We ran PBEsol+DMFT on Fe5GaIn2 in #123 (external pressure of 20 GPa) and found that its largest local d moment surviving at long times in the paramagnet is 2.513 μ_B and its maximum instantaneous local moment of a d shell is 2.729 μ_B.

We ran PBEsol+DMFT on CaNi3Si2 in #191 and found that its largest local d moment surviving at long times in the paramagnet is 0.055 μ_B, its maximum instantaneous local moment of a d shell is 0.957 μ_B and its quasiparticle mass renormalization is 1.148.

We ran PBEsol+DMFT on TiVO4 in #31 and found that its largest local d moment surviving at long times in the paramagnet is 0.772 μ_B, its maximum instantaneous local moment of a d shell is 1.582 μ_B and its quasiparticle mass renormalization is 2.323.

When TaMn2Ga in P4/mmm (+1.2% biaxial strain in the (001) plane) is calculated with PBEsol+DMFT, the largest local d moment surviving at long times in the paramagnet is 0.973 μ_B, the maximum instantaneous local moment of a d shell is 2.104 μ_B and the quasiparticle mass renormalization is 2.236.

We ran PBEsol+DMFT on FeRh4AuGa2 in #123 (under biaxial strain of +1.5% in the (001) plane) and found that its largest local d moment surviving at long times in the paramagnet is 2.917 μ_B and its maximum instantaneous local moment of a d shell is 3.064 μ_B.

When ZrTiV2Pd12 in #139 is calculated with PBEsol+DMFT, the largest local d moment surviving at long times in the paramagnet is 1.914 μ_B, the maximum instantaneous local moment of a d shell is 2.521 μ_B and the quasiparticle mass renormalization is 2.711.

When Hf2Ir2Co2InAl in #115 is calculated with PBEsol+DMFT, the largest local d moment surviving at long times in the paramagnet is 0.723 μ_B, the maximum instantaneous local moment of a d shell is 1.520 μ_B and the quasiparticle mass renormalization is 2.298.

When MoPt3S8 in #12 is calculated with PBEsol+DMFT (remark: not the ground state), the largest local d moment surviving at long times in the paramagnet is 1.610 μ_B and the maximum instantaneous local moment of a d shell is 2.265 μ_B.

When Cu2Cd2SSe3 in #65 is calculated with PBEsol+DMFT, the largest local d moment surviving at long times in the paramagnet is 0.024 μ_B, the maximum instantaneous local moment of a d shell is 0.410 μ_B and the quasiparticle mass renormalization is 1.008.

When FeCoPtPd in #47 is calculated with PBEsol+DMFT, the largest local d moment surviving at long times in the paramagnet is 2.750 μ_B and the maximum instantaneous local moment of a d shell is 2.921 μ_B.

When Cs4CrSnBr12 in #166 is calculated with PBEsol+DMFT, the largest local d moment surviving at long times in the paramagnet is 2.353 μ_B and the maximum instantaneous local moment of a d shell is 2.721 μ_B.

When LiMgFeO3 in #44 (ε_[001] = -1.5%, uniaxial) is calculated with PBEsol+DMFT, the largest local d moment surviving at long times in the paramagnet is 4.700 μ_B and the maximum instantaneous local moment of a d shell is 4.726 μ_B.